First-principles data

According to PET-OMat-S (machine-learned potential), Ti6RuFe (space group I4/mmm) has a formation energy of -0.26 eV per atom. According to HISS+SOC, a (1 1 0)-oriented surface of Y3Au4Ga2 (space group C2/m) (8.2 Å thick) (remark: doubtful: it includes the strain energy of another functional's geometry) has a surface energy of 1.48 J/m².